Calculated properties

Calculations on Ba$_{5}$Ag$_{3}$ [I4/mcm] with DFT (r2SCAN) yield an energy of formation of -0.18 eV per atom.
With r²SCAN+U, we obtain for Ca$_{2}$VF$_{8}$ [C2/m] an energy of formation of -3.71 eV per atom.
Calculations on Am$_{2}$O$_{2}$Br [C2/m] with DFT (r2SCAN) yield an energy of formation of -2.88 eV per atom.
Calculations on FePd6Zn5 [C2/m] with DFT (r2SCAN) yield an energy of formation of -0.50 eV per atom.
Calculations on ScAg2In [Fm-3m] with DFT (r2SCAN) yield an energy of formation of -0.34 eV per atom.
Calculations on ZrAsP [Pnma] with DFT (r2SCAN) yield an energy of formation of -0.98 eV per atom.
Calculations on La12Co6Pt [Im-3] with DFT (r2SCAN) yield an energy of formation of -0.08 eV per atom.
With DFT (r2SCAN), we obtain for Ca$_{2}$CuGeSi$_{2}$ [Fmmm] an energy of formation of -0.58 eV per atom.